Formula, Space group, System, Functional, Remark, Result
anosovite-type Ta3N5, -, "Si(Ta), 8f site at (0, 0.13, 0.56)", r2SCAN with HSE06 band edges, further charges may be stable, (3+/1−) defect level above the top of the valence band 0.98 eV; (3+/1−) defect level below the bottom of the conduction band 1.26 eV
Ir3TmB2, "P6/mmm, no. 191", "(10-10) surface plane, terminated by TmIr over B", r²SCAN, -, work function 4.87 eV
MgVRhIr, P4mm, "(100) surface, ending in half a plane of RhIr over MgV", r²SCAN, -, γ_surf 2.29 J/m²
zinc-blende GaAs, F-43m, Cu on Ga's site next to Te on As's site, r²SCAN, -, E_b (positive if bound) for Cu(Ga) (q = -1) + Te(As) (q = +1) -> (Cu(Ga)–Te(As)) (q = 0) 0.60 eV; E_b (positive if bound) for Cu(Ga) (q = -2) + Te(As) (q = +1) -> (Cu(Ga)–Te(As)) (q = -1) 0.84 eV
BaTe4O9, "C2/c, no. 15", Te(i), r2SCAN with HSE06 band edges, further charges may be stable, 300 K emission peak width (FWHM) for capture of a CBM electron by the +1 charge state 0.51 eV
WCaF5, "C2/c, no. 15", "(11-2) surface plane, terminated by 2 F over F", r2SCAN+U, -, height of occupied surface states above the valence-band maximum (VBM) 0.65 eV; E_CBM − E_SS (lowest unoccupied surface state) 0.72 eV; tensile surface stress τ averaged over in-plane directions 1.1 N/m
T-phase Al18Mn2Mg3, -, "(111) surface plane, terminated by Mg over 3 Al", r²SCAN, -, work function 4.00 eV
Tl2CO3, "C2/m, no. 12", "(100) surface plane, terminated by Tl over Tl and CO3, from the bulk band edges", HSE06, -, EA 2.07 eV
Si, -, (S(Si)–C(Si)) defect complex, HSE06, -, E_b (positive if bound) for C(Si) (q = 0) + S(Si) (q = +1) -> (C(Si)–S(Si)) (q = +1) 0.65 eV; E_b (positive if bound) for C(Si) (q = 0) + S(Si) (q = 0) -> (C(Si)–S(Si)) (q = 0) 1.14 eV
monoclinic HfO2, "P21/c, no. 14", (Li(i)–In(Hf)) defect complex, HSE06, -, (1+/0) defect level above the top of the valence band 0.31 eV; (1+/0) defect level below the bottom of the conduction band 5.38 eV
Zn16Cu7Zr6, "Fm-3m, no. 225", "Cu–Zn antisite pair, charge: 0", r²SCAN, -, close anti-site pair energy 0.11 eV
In2ZnSe2S2, "P1, no. 1", "Vac(S), site 1a: 0.62 0.09 0.75", r2SCAN+rVV10 with HSE06 band edges, -, (2+/0) defect level above the top of the valence band 0.55 eV; (2+/0) defect level below the bottom of the conduction band 1.64 eV
Cu3BiS3, "P212121, no. 19", electron trapped by its own lattice distortion, r²SCAN, no self-trapped carrier was found, stabilisation energy of the self-trapped state 0.00 eV
Cd2GeSiP4, "I-4, no. 82", Al(Ge), r2SCAN with HSE06 band edges, -, (0/1−) defect level above the top of the valence band 0.03 eV; (0/1−) defect level below the bottom of the conduction band 2.05 eV
Sn2CaF6, "P-1, no. 2", "In(Sn), Wyckoff position 2i (0.49, 0.24, 0.13), at the chemical potential limit that most favours the defect", r2SCAN+rVV10 with HSE06 band edges, -, defect formation energy of the +1 charge state for E_F at the valence band edge -0.41 eV; defect formation energy of the 0 charge state for E_F at the valence band edge 1.13 eV; defect formation energy of the -1 charge state for E_F at the valence band edge 2.90 eV
K2Te, "Fm-3m, no. 225", "N(Te), at the defect's most favorable μ limit", r2SCAN+rVV10 with HSE06 band edges, -, defect formation energy of the +2 charge state for E_F at the valence band edge 1.49 eV; defect formation energy of the +1 charge state for E_F at the valence band edge 2.43 eV; defect formation energy of the 0 charge state for E_F at the valence band edge 3.11 eV; defect formation energy of the -1 charge state for E_F at the valence band edge 5.92 eV
GaIn3O6, "Ia-3, no. 206", Ga(In), r2SCAN with HSE06 band edges, further charges may be stable, (2+/0) defect level above the top of the valence band 0.59 eV; (2+/0) defect level below the bottom of the conduction band 2.16 eV
rock-salt CsF, -, "fluorine vacancy (Vac(F)) diffusion, q=+1", RPA+ on HSE06's orbitals, -, "E_m (shortest jump, 4.25 Å) 0.53 eV"
ZrHfO4, "Pc, no. 7", "(Mg(Hf)–Al(Zr)) defect complex, atomically ordered alloy", HSE06, Al_Zr–Mg_Hf can rearrange into a lower defect; shallow levels aren't counted, lowest stable charge state -3 e
Ga2Cu2Te3S, "C2, no. 5", Ga(Cu), r2SCAN+rVV10 with HSE06 band edges, further charges may be stable, (2+/0) defect level above the top of the valence band 0.84 eV; (2+/0) defect level below the bottom of the conduction band 0.64 eV
GaS2, "P-1, no. 2", "(010) surface plane, terminated by S over S and 2 Ga", r2SCAN+rVV10, -, energy per unit area to cleave the crystal 18.5 meV/Å^2; tensile surface stress τ averaged over in-plane directions 0.2 N/m
In(SeO3)(OH), P-1, -, r²SCAN, -, enthalpy of formation -1.26 eV per atom
coesite (SiO2), "C2/c, no. 15", "C(O), 8f site at (0.23, 0.35, 0.67)", HSE06, further charges may be stable, (2+/1+) defect level above the top of the valence band 0.66 eV; (2+/1+) defect level below the bottom of the conduction band 7.04 eV; (1+/0) defect level above the top of the valence band 2.41 eV; (1+/0) defect level below the bottom of the conduction band 5.29 eV; (0/2−) defect level above the top of the valence band 5.01 eV; (0/2−) defect level below the bottom of the conduction band 2.69 eV
orthorhombic Bi2Pt, -, "(001) surface plane, terminated by Bi over Pt", r2SCAN+rVV10, -, γ_surf 0.82 J/m²
Zn2SnO4, Cmmm, Al on Sn's site, HSE06, -, (0/1−) defect level above the top of the valence band 0.87 eV; (0/1−) defect level below the bottom of the conduction band 1.62 eV
TiHf3N4, "R-3m, no. 166", "(01-18) surface plane, terminated by TiHf3N4 over TiHf3N4", r²SCAN, -, tensile surface stress τ averaged over in-plane directions 4.6 N/m
Be17Nb2, "R-3m, no. 166", "(0001) surface plane, terminated by Be over 3 Be", r²SCAN, -, work function 5.00 eV
SrCo2(PO4)2, P-1, "neutral P vacancy, site 2i at 0.11 0.78 0.69, P-rich", r2SCAN+U, -, formation enthalpy 12.33 eV
MoLuO4, "C2/c, no. 15", -, r2SCAN+U, -, Mo–O nearest-neighbor distance 1.85 Å; Lu–O nearest-neighbor distance 2.25 Å
In5IrY, "P4/mmm, no. 123", "(001) surface plane, terminated by 2 In over Ir", r²SCAN, -, work function 4.09 eV
TmOI, P4/nmm, Zr on Tm's site, HSE06, 4f levels left out, (1+/0) defect level above the top of the valence band 3.00 eV; (1+/0) defect level below the bottom of the conduction band 1.28 eV
Ta2BaO6, "P-31m, no. 162", K(Ba), r2SCAN with HSE06 band edges, -, 300 K emission peak width (FWHM) for capture of a CBM electron by the 0 charge state 0.81 eV